Simulation summary

With r²SCAN, we obtain for a Mn_Ni center in NiCo2V3Si3 (space group P3m1, No. 156) (1 in 4) (remark: doubtful: it includes the strain energy of another functional's geometry) a substitution energy of 0.33 eV.
With PBEsol, we obtain for a Si_N center in GaAl2BNP3 (space group Amm2, No. 38) (1 in 4) (remark: doubtful) a substitution energy of 3.06 eV.